We ran DFT-r2SCAN on CaMgAuIn(010) [Cmc21] (t_film = 10.4 Å) and found that its computed band gap is 0.00 eV.
When europium thiosilicate (Eu2SiS4) [P21/m] is calculated with DFT-PBEsol, the computed HOMO-LUMO gap is 0.000 eV.
When MgPb2S2Se(11-20) [P3m1] (t_film = 6.1 Å) is calculated with WC (remark: doubtful: it includes the strain energy of another functional's geometry), the γ_surf is 0.70 J m⁻².
We ran DFT (LDA) on Ni_Mg in Mg2Sc6O [Fm-3m] (site fraction 1/8) (remark: doubtful: it includes the strain energy of another functional's geometry) and found that its ΔE_sub is 0.28 eV.
When Cd3Se2Te(010) [Imm2] (t_film = 13.2 Å) is calculated with DFT-HSE06, the ionization potential (IP) is 5.86 eV.
When Cs3VO2S2 [Imm2] is calculated with MACE-MPA-0 (machine-learned potential), the volume is 33.0 A^3/atom.
We ran DFT-HSE06 on BaSr2La4O9 [R3] and found that its computed band gap is 4.61 eV.
We ran DFT-PBEsol on Ca3WN3 [P63/m] (remark: without LO-TO splitting) and found that its highest Γ-point phonon frequency is 803 cm-1.
We ran DFT-PBEsol on a neutral Cu vacancy in Cu6InO8Cl [Fm-3m] (32-atom cell) and found that its D(E) averaged from about 0.4 eV below to about 0.4 eV above EF is 0.446 states/eV per atom.
We ran vdW-DF on a (100)-oriented surface of potassium difluoroiodate (KIO2F2) [Pca21] (t_film = 8.3 Å) (remark: doubtful: it includes the strain energy of another functional's geometry) and found that its γ_surf is 0.42 J m⁻².
We ran DFT (LDA) on P_Se (site 2 of 3) in Ba2GeSe4 [P21/m] (site fraction 1/16) and found that its net spin magnetic moment per cell is 1 μB and its maximum site-projected spin moment is 0.286 μB.
We ran MACE-MPA-0+D3(BJ) (machine-learned potential) on Br_S (site 2 of 10) in Hf2Zr2VS10 [P3m1] (site fraction 1/30) and found that its ΔE_sub is -0.52 eV.
When ScAg2Zn(001) [Cmcm] (t_film = 9.2 Å) is calculated with DFT-PBEsol, the D(E) averaged from about 0.2 eV below to about 0.2 eV above EF is 0.745 states/eV per atom.
When neutral Rh_Al in RhCoAl2 [Fm-3m] (pure-element reservoirs, 32-atom supercell) is calculated with DFT-PBEsol, the defect formation enthalpy ΔHf is 2.52 eV.
When In4S3Se3(100) [C2] (t_film = 9.8 Å) is calculated with HSEsol, the computed lowest direct bandgap is 1.517 eV.
We ran optPBE-vdW on H_O in reidite (zirconium silicate) [I41/a] (site fraction 1/16) and found that its net spin magnetic moment per cell is 1 μB and its maximum site-projected spin moment is 0.363 μB.